At the r2SCAN level, Ga/Ta site exchange in Ba₂GaO₆Ta (Fm3̄m, No. 225) (charge: 0) shows an energy to exchange two nearby atoms of 0.90 eV.
At the r2SCAN with HSE06 band edges level, N on O's site in BaTi2O5 (Pnma) (site 4c at 0.33 0.25 0.07) (remark: further charges may be stable) shows a transition level above valence band (+3/+1) of 1.61 eV, a transition level below conduction band (+3/+1) of 2.93 eV, a transition level above valence band (+1/0) of 1.81 eV, a transition level below conduction band (+1/0) of 2.72 eV, a transition level above valence band (0/-1) of 1.99 eV and a transition level below conduction band (0/-1) of 2.54 eV.
According to r2SCAN with HSE06 band edges, a Pb atom occupying a Zr lattice site in baddeleyite (zirconium(IV) oxide) (remark: further charges may be stable) has a transition level above valence band (0/-2) of 3.03 eV and a transition level below conduction band (0/-2) of 2.18 eV.
At the r2SCAN level, the (110) surface of YCu2O4 (I41/a) (ending in O over Y and, on the other side, ending in O over 2 Cu) shows a mean surface energy of 1.61 J/m² and a mean tensile surface stress averaged over directions of 1.0 N/m.
According to HSE06, the (1 0 0) face of Cu₂HgS₂Se₂Si (C2, No. 5) (top layer half a layer of Cu, then Se, from the bulk band edges) has an electron affinity of 4.13 eV.
At the r2SCAN level, a Si atom occupying a Ge lattice site next to an Al atom occupying a Ge lattice site in rutile germanium(IV) oxide shows a lowest energy found relative to the nearest pair (charge -1, 4.41 Å apart) of -0.01 eV.
According to r2SCAN, the (1 0 0) face of Ir₂PuSi₂ (P4/nmm, No. 129) (top layer Ir2PuSi2, then Ir2PuSi2) has a moment within spheres of topmost atoms (Pu) of 5.00 μB.
At the DD-RSH-CAM level, an Al atom occupying a Zr lattice site in N₂SeZr₂ (P6₃/mmc, No. 194) shows a transition level above valence band (0/-1) of 0.01 eV and a transition level below conduction band (0/-1) of 1.19 eV.
At the r2SCAN level, the (0 0 1) face of Ge₃PdSr (I4mm, No. 107) (top layer Pd, then 2 Ge) shows a work function of 4.52 eV.
At the r2SCAN level, the (2 1 1) face of A15 AsV₃ (Pm3̄n, No. 223) (top layer V, then VAs) shows a tensile surface stress averaged over directions of 1.9 N/m.
At the HSE06 level, F₆HfIn₂ (P3̄m1, No. 164) shows a computed layer band gap of 4.80 eV.
At the HSE06 level, a vacancy on the N sublattice in wurtzite gallium mononitride shows a transition level above valence band (+3/+1) of 0.43 eV, a transition level below conduction band (+3/+1) of 2.77 eV, a transition level above valence band (+1/0) of 3.09 eV and a transition level below conduction band (+1/0) of 0.11 eV.
According to r2SCAN, a statistically disordered mixed crystal of Mn₂.₅Zr₂.₅Si₃ (P6₃/mcm, No. 193) has an energy of formation of -0.50 eV per atom.
At the r2SCAN+rVV10 with HSE06 band edges level, a vacancy on the S sublattice in silicon(IV) sulfide (P2₁/c, No. 14) (4e site (0.25, 0.14, 0.49)) shows a zero phonon line (hole capture at charge -1) of 3.57 eV, a relaxation energy (hole capture at charge -1) of 0.78 eV, a mean phonon energy (hole capture at charge -1) of 37 meV, a lower bound on the Huang Rhys factor (hole capture at charge -1) of 21.2, a classical barrier to nonradiative capture (hole capture at charge -1) of 2.50 eV and an emission peak if radiative (hole capture at charge -1) of 2.79 eV.
At the r2SCAN+rVV10 level, the (2 0 1) face of Ba₂La₂Se₅ (Cmce, No. 64) (top layer La, then BaSe₂) shows a tensile surface stress averaged over directions of 0.2 N/m.
At the HSE06 level, a Ni atom occupying an In lattice site in HgIn₄P₄S (R3m, No. 160) (position 3a, x/a = 0, y/b = 0, z/c = 0.4) shows a transition level above valence band (0/-1) of 0.35 eV and a transition level below conduction band (0/-1) of 0.82 eV.